First-principles data

wurtzite aluminium nitride, interstitial nitrogen adjacent to a scandium-on-aluminum substitution (Nᵢ–Sc_Al), charge +1, spin 1, about Cs symmetry, nucleus: Al with 4 N at 1.83 to 1.86 Å, 1.83 Å from the atom with the most spin; r²SCAN on HSE06 geometries (remark: the isotropic part lacks core polarization); a_iso(²⁷Al): 12.2 MHz; ²⁷Al anisotropic hyperfine constant b (A∥ = a + 2b): 4.49 MHz
θ-Al2O3 [C2/m], Ga on Al's site next to a vacancy of O, charge +1, spin 1/2, on the Al site with 4 O at a mean 1.77 Å and the O site with 3 Al at a mean 1.83 Å, about Cs symmetry, nucleus: Al with 5 O at 1.83 to 1.96 Å, 3.36 Å from the atom with the most spin, mean of 2 alike; PBEsol on HSE06 geometries (remark: this charge is never the stable one; the isotropic part lacks core polarization); a_iso(²⁷Al): 24.1 MHz; ²⁷Al anisotropic hyperfine constant b (A∥ = a + 2b): 3.71 MHz